DFT results

Compound	Symmetry	System	Functional	Remark	Result
thionyl fluoride	Pmn2<sub>1</sub>	-	r²SCAN+rVV10	-	volume per atom 15.4 Å³ per atom
Li<sub>3</sub>Mg<sub>2</sub>ZnAs<sub>3</sub>	I-4m2	-	r2SCAN	-	r2SCAN high-frequency relative permittivity 7.84
TmTa5B12	P6/mmm	-	isotropic Eliashberg theory in r²SCAN	-	isotropic Eliashberg T<sub>c</sub> 2.4 K
D03 Ta3W	Fm-3m	-	Eliashberg theory (on r²SCAN's linear response, with PBEsol's spin-orbit correction)	-	coherence length ξ of the defect-free superconductor from r2SCAN, with any correction for spin-orbit interaction 185 nm; r2SCAN λ⟨ω²⟩ with spin-orbit correction where applied 158 meV²; logarithmic average phonon frequency ω<sub>log</sub> in r2SCAN, including any spin-orbit correction 13.9 meV
GeSi<sub>2</sub>O<sub>6</sub>	C2/c	-	r2SCAN	-	elastic shear modulus 32 GPa; elastic modulus 69 GPa
SrIn2AsP	P21/m	-	G0W0 from r²SCAN, with spin-orbit coupling where it matters, at 300 K	-	DOS mass of holes m<sub>dh</sub> from G0W0 quasiparticle bands 0.86 mₑ
DyTaON2	Pna21	gap: HSE06, wavelength: 193, period: 100, width: 30, height: 150	an index that was given by hand	with an index that was given by hand	wire-grid transmission for the passed polarisation at 193 nm 28 %; optical constant n of the film at a wavelength of 193 nm 2.21; 193 nm k value of the film 1.17
titanium dioxide	Pmmn	carriers: both	PBEsol, with HSE06's band energies	-	ambipolar mobility μ<sub>a</sub> 20 cm²/(V s)
BaLa<sub>3</sub>SbSi<sub>3</sub>O<sub>13</sub>	P2<sub>1</sub>	temperature: 300	HSE06	-	lattice part of the thermal conductivity parallel to c at 300 K (Boltzmann transport theory, HSE06 hybrid DFT) 0.80 W/mK
Nb<sub>4</sub>Ni<sub>8</sub>Zn<sub>3</sub>Al	Pm-3m	-	Meep, on r²SCAN	-	wire-grid polarisation extinction ratio for 365 nm light 42.6 dB; wire-grid transmission for the passed polarisation at 365 nm 63 %
zinc cyanamide	I-42d	-	DD-r²SCANH with spin-orbit coupling	-	lowest direct band-to-band transition energy minus band gap in DD-r2SCANH 0.43 eV
LuB	R-3m	-	r²SCAN+rVV10	-	mass density 10.06 g/cm3; formation energy ΔE<sub>cp</sub> relative to the most competing phases 61 meV/atom; cohesive energy per atom 5.98 eV per atom; DOS(E<sub>F</sub>) 0.55 per eV per atom